DFT results

| Compound | Case | Functional | Remark | Mean length of the stretching bonds [Å] | Cartesian force constant between the bond's two atoms (along the bond) [eV/Å²] |
|---|---|---|---|---|---|
| SiO2(101) (α-cristobalite) terminated by 2.4 OH and 2.4 trimethylsilyloxy groups per nm² | band of the antisymmetric Si-O stretch of O bonded to two Si (one mode per cell) at the reacting site after the step O-H* + SiMe3(NMe2) → O-SiMe3* + HNMe2, 1.6 nm² supercell | r2SCAN+rVV10 | one of several forms of this termination; the product may have lower forms | 1.624 | 26.0 |